Crystal  Space group  Case  Method  Remark  Density of states within about 0.2 eV of the Fermi level [states/eV per atom]
PdPtGeSi  Pmn2_1  (100)-oriented surface, 3.6 Å thick layer  PBEsol  -  0.581
TaGeC2  P6_3mc  -  r2SCAN+rVV10  -  0.297
alpha′-InAg3  -  (111)-oriented surface, 9.8 Å thick layer  PBE  -  0.419
Mo2TiHfSi4  C2/m  (100)-oriented surface, 18.8 Å thick layer  optB88-vdW  doubtful  0.366
TaNbC  P3m1  (11-20)-oriented surface, 4.7 Å thick layer  r²SCAN  -  0.782
CoIrSi4  P4/mmm  (101)-oriented surface, 9.6 Å thick layer  PBE  doubtful: the cell's symmetry or starting geometry may have kept it from a lower structure  0.505
ordered Sn0.5Ge0.5  Fmmm  (100)-oriented surface, 5.5 Å thick layer  r2SCAN+SOC  doubtful  0.429
Al3Cu2  I4/mmm  (101)-oriented surface, 8.2 Å thick layer  PBEsol  -  0.379